Calculated properties

At the r²SCAN+rVV10 level, an m-Hf0.5Zr0.5O2 (111) slab in vacuum (P21/c, 5 cation layers) (Hf and Zr in alternate planes, with 1 HF taken up on each face per 49 Å² cell) (remark: not checked against measurements) shows an eff. coordination no., cation layer 1 from the surface, avg. of both faces of 5.9, an eff. coordination no., cation layer 2 from the surface, avg. of both faces of 6.6 and an eff. coordination no., cation layer 3 from the surface, avg. of both faces of 6.7.
According to r²SCAN+rVV10, an antipolar Pbca HfO2 (211) slab in vacuum (5 cation layers) (indexed on a 10.0 × 5.2 × 5.0 Å cell, in-plane lattice relaxed, with areas as cut, bare) (remark: not checked against measurements) has an eff. coordination no., cation layer 1 from the surface, avg. of both faces of 5.8, an eff. coordination no., cation layer 2 from the surface, avg. of both faces of 6.9 and an eff. coordination no., cation layer 3 from the surface, avg. of both faces of 6.8.
According to r²SCAN+rVV10, a free-standing (110) slab of tetragonal (P42/nmc) ZrO2 with 6 cation layers (indexed on a 3.6 × 3.6 × 5.2 Å cell, with 3 H2O taken up on each face per 26 Å² cell) (remark: not checked against measurements) has an eff. coordination no., cation layer 1 from the surface, avg. of both faces of 7.7, an eff. coordination no., cation layer 2 from the surface, avg. of both faces of 6.3 and an eff. coordination no., cation layer 3 from the surface, avg. of both faces of 6.8.
At the r²SCAN+rVV10 level, a (001) slab in vacuum with 5 cation layers cleaved from bulk θ-Al2O3 (space group C2/m) (indexed on a 11.8 × 2.9 × 5.6 Å cell, bare) (remark: not checked against measurements) shows an effective coordination number (ECoN) of cation layer 1 from the higher-vacuum-level surface of 3.9, an effective coordination number (ECoN) of cation layer 2 from the higher-vacuum-level surface of 4.8, an effective coordination number (ECoN) of cation layer 3 from the higher-vacuum-level surface of 4.9, an effective coordination number (ECoN) of cation layer 4 from the higher-vacuum-level surface of 4.4 and an effective coordination number (ECoN) of cation layer 5 from the higher-vacuum-level surface of 3.9.
According to r²SCAN+rVV10, a suspended 8-cation-layer-thick TiO2 membrane cut parallel to the (100) plane of anatase (I41/amd) (2×1 cell, with 2 NH3 taken up on each face per 72 Å² cell) (remark: not checked against measurements) has an eff. coordination no., cation layer 1 from the surface, avg. of both faces of 5.0, an eff. coordination no., cation layer 2 from the surface, avg. of both faces of 5.7, an eff. coordination no., cation layer 3 from the surface, avg. of both faces of 5.9 and an eff. coordination no., cation layer 4 from the surface, avg. of both faces of 5.9.
According to r²SCAN+rVV10, a free-standing (01-11) film of 6 cation layers cut from hexagonal (P-3m1) La2O3 (indexed on a 3.9 × 3.9 × 6.1 Å cell, 2×1 cell, with 5 HF taken up on each face per 55 Å² cell) (remark: not checked against measurements) has an eff. coordination no., cation layer 1 from the surface, avg. of both faces of 7.3, an eff. coordination no., cation layer 2 from the surface, avg. of both faces of 6.2 and an eff. coordination no., cation layer 3 from the surface, avg. of both faces of 6.2.